We ran DFT (r2SCAN) on neutral antisite Pt on the Ti sublattice (PtTi) (site 2 of 2) in Ti3PtSe6 (R-3, no. 148) (simulation box of 30 atoms) (remark: doubtful: the average over energy may be far from the value at the Fermi level itself, and can even change the other way) and found that its D(E) averaged from about 0.4 eV below to about 0.4 eV above EF is 0.518 states/eV per atom.

We ran DFT (r2SCAN) on Li substituting for Cu (site 3 of 3) in Sr2Cu4AlGe3 (C222) (1 in 12) and found that its energy of substitution is 0.3 eV.

We ran HSEsol on a neutral vacancy on the In sublattice (VIn) in Y2InAlN4 (Pm, no. 6) (simulation box of 32 atoms) and found that its calculated occupied-unoccupied gap is 0.931 eV, its net spin magnetic moment per cell is 3 Bohr magnetons and its maximum spin magnetic moment on a single atom is 0.529 Bohr magnetons.

When a S-for-Cl substitution (SCl) in Rb2GeCl4Br2 (I4/mmm, no. 139) (substitution level 1/16) is calculated with DFT (LDA), the energy of substitution is 2.7 eV.